Computed values

With r2SCAN shifted to the HSE06 gap, we obtain for F6SiSr (R-3m) an onset of direct absorption at 1 per μm of 10.84 eV, a calculated onset above band gap of 0.76 eV, an onset of direct absorption at 10 per μm of 11.51 eV, a direct absorption at 589 nm of 0.00 per μm and an efficiency of an ideal solar cell 0.5 μm thick by direct absorption of 0.0 %.
With r2SCAN shifted to the HSE06 gap, we obtain for As3H2NaO9 (P-1) an onset of direct absorption at 1 per μm of 5.34 eV, a calculated onset above band gap of 0.29 eV, an onset of direct absorption at 10 per μm of 5.97 eV, a direct absorption at 589 nm of 0.00 per μm and an efficiency of an ideal solar cell 0.5 μm thick by direct absorption of 0.0 %.
With r2SCAN shifted to the HSE06 gap, we obtain for BeF5In (C2/c) an onset of direct absorption at 1 per μm of 8.11 eV, a calculated onset above band gap of 0.52 eV, an onset of direct absorption at 10 per μm of 8.37 eV, a direct absorption at 589 nm of 0.00 per μm and an efficiency of an ideal solar cell 0.5 μm thick by direct absorption of 0.0 %.
Calculations on Br6InKPb2 (R3) with r2SCAN+rVV10 shifted to the HSE06 gap yield an onset of direct absorption at 1 per μm of 3.39 eV, a calculated onset above band gap of 0.12 eV, an onset of direct absorption at 10 per μm of 3.55 eV, a direct absorption at 589 nm of 0.00 per μm and an efficiency of an ideal solar cell 0.5 μm thick by direct absorption of 1.6 %.